{"formula": "KV₂F₆", "sg": "P4/mmm", "xc": "DFT-PBEsol", "remark": "the magnetic order is undecided", "net magnetic moment [μB/atom]": 0.00}
{"formula": "LuCu₂ScS₄", "sg": "Pm", "xc": "DFT-r2SCAN", "net magnetic moment [μB/atom]": 0.00}
{"formula": "CrOF", "sg": "I4₁md", "xc": "r²SCAN+rVV10", "net magnetic moment [μB/atom]": 0.00}
{"formula": "Ca₄HgO₅", "sg": "C2", "xc": "DFT-r2SCAN", "net magnetic moment [μB/atom]": 0.00}
{"formula": "La3SiO", "sg": "Pm-3m", "xc": "DFT-r2SCAN", "net magnetic moment [μB/atom]": 0.00}
{"formula": "ZnMnTc₂O₆", "sg": "R3", "xc": "r²SCAN+U", "net magnetic moment [μB/atom]": 0.50}
{"formula": "BaMn₃O₄", "sg": "Cm", "xc": "r²SCAN+U", "net magnetic moment [μB/atom]": 0.00}
{"formula": "Na₃Tl₄Pb", "sg": "I4̄2d", "xc": "DFT-r2SCAN", "net magnetic moment [μB/atom]": 0.00}
{"formula": "CsCdAlSe₃", "sg": "P222₁", "xc": "DFT-r2SCAN", "net magnetic moment [μB/atom]": 0.00}
{"formula": "MgCoGe", "sg": "Imma", "xc": "DFT-r2SCAN", "net magnetic moment [μB/atom]": 0.31}
{"formula": "CsNbCl6", "sg": "P63mc", "xc": "r²SCAN+rVV10", "net magnetic moment [μB/atom]": 0.00}
{"formula": "LuBiO₄", "sg": "I4̄m2", "xc": "DFT-HSE06", "net magnetic moment [μB/atom]": 0.00}
{"formula": "cerium carbonate fluoride", "sg": "P6̄2m", "xc": "DFT-r2SCAN", "net magnetic moment [μB/atom]": 0.17}
{"formula": "Ag₂Ta₄O₁₁", "sg": "C2", "xc": "DFT-r2SCAN", "net magnetic moment [μB/atom]": 0.00}
{"formula": "Ni2In-type rubidium sulphide", "xc": "r²SCAN+rVV10", "net magnetic moment [μB/atom]": 0.00}
{"formula": "CaNiH₃", "sg": "Pm3̄m", "xc": "DFT-PBEsol", "net magnetic moment [μB/atom]": 0.00}
{"formula": "Th3ScSb5", "sg": "P63/mcm", "xc": "r²SCAN+rVV10", "net magnetic moment [μB/atom]": 0.00}
{"formula": "SiAsH", "sg": "P2₁3", "xc": "DFT-r2SCAN", "net magnetic moment [μB/atom]": 0.00}
{"formula": "SrCu₂B₂C", "sg": "I4/mmm", "xc": "DFT-r2SCAN", "net magnetic moment [μB/atom]": 0.00}
{"formula": "V2ReBr8", "sg": "C2/m", "xc": "r²SCAN+U", "net magnetic moment [μB/atom]": 0.00}
{"formula": "HfAuGa", "sg": "P6̄m2", "xc": "DFT-r2SCAN", "net magnetic moment [μB/atom]": 0.00}
{"formula": "NaLiCl2", "sg": "P-4m2", "xc": "r²SCAN0", "net magnetic moment [μB/atom]": 0.00}
{"formula": "HfGa₂", "sg": "I4₁/amd", "xc": "DFT-r2SCAN", "net magnetic moment [μB/atom]": 0.00}
{"formula": "Ca₂Hg₂FeO₅", "sg": "C2/m", "xc": "r²SCAN+U", "net magnetic moment [μB/atom]": 0.00}